When Zn2Mg3 (No. 12) is calculated with r2SCAN+SOC, the density of states within about 0.4 eV of the Fermi level is 0.279 states/eV per atom.

When Zr substituting for Ta (15-fold site) in Ta7Ir6 (R-3m) (1 in 28) is calculated with r2SCAN+SOC, the density of states within about 0.4 eV of the Fermi level is 0.764 states/eV per atom.